Q: What does r2SCAN on HSE06 geometries give for a Cd dopant on a Ge site (CdGe) in rutile germanium dioxide (P42/mnm) (charge 0, spin 1, about D2h symmetry, nucleus: O with 3 Ge at 1.87 to 1.91 Å, 4.44 Å from the atom with the most spin, mean of 8 alike) (remark: in a test radical the isotropic part was over 25% off the all-electron value)?
A: The ¹⁷O isotropic hyperfine coupling constant is -1.77 MHz and the anisotropic ¹⁷O hyperfine coupling constant b (A∥ = a + 2b) is -2.27 MHz.

Q: What does HSE give for a pair made of a Ge dopant on an Al site and a N dopant on an O site (GeAl–NO) in α-alumina (R-3c) (charge +1, spin 1/2, about C1 symmetry, nucleus: O with 3 Al at 1.89 to 2.01 Å and 1 Ge at 1.96 Å, 2.69 Å from the atom with the most spin)?
A: The ¹⁷O isotropic hyperfine coupling constant is -2.70 MHz, the anisotropic ¹⁷O hyperfine coupling constant b (A∥ = a + 2b) is -3.66 MHz, the electric quadrupole interaction constant eQV_zz/h of O-17 is 2.90 MHz, the asymmetry parameter η is 0.69, the spin-up minus spin-down electron count in the atom's Voronoi cell is 0.018 electrons and the p-projected spin magnetization within the atom's PAW sphere is 0.016 electrons.

Q: What does r2SCAN on HSE06 geometries give for a pair made of a La dopant on a Zr site and a W dopant on a Hf site (LaZr–WHf) in HZO (Pc) (polar orthorhombic phase, Hf and Zr in alternate (001) planes, charge 0, spin 1/2, about C1 symmetry, nucleus: O with 1 W at 1.98 Å, 2 Zr at 2.15 to 2.27 Å and 1 Hf at 2.38 Å, 1.98 Å from the atom with the most spin) (remark: in a test radical the isotropic part was over 25% off the all-electron value)?
A: The ¹⁷O isotropic hyperfine coupling constant is -1.61 MHz and the anisotropic ¹⁷O hyperfine coupling constant b (A∥ = a + 2b) is -4.41 MHz.

Task: estimate the DD-PBE0 on HSE06 geometries result for Ca on Ga's site next to a vacancy of Ga in beta-Ga2O3 (C2/m) (charge -1, spin 1/2, on the Ga site with 4 O at a mean 1.84 Å and the Ga site with 6 O at a mean 2.00 Å, about C1 symmetry, nucleus: O with 1 O at 1.30 Å and 1 Ga at 1.97 Å, 1.3 Å from the atom with the most spin).
Answer: ¹⁷O isotropic hyperfine coupling constant -45.7 MHz, anisotropic ¹⁷O hyperfine coupling constant b (A∥ = a + 2b) -82.8 MHz, electric quadrupole interaction constant eQV_zz/h of O-17 -13.8 MHz and spin-up minus spin-down electron count in the atom's Voronoi cell 0.468 electrons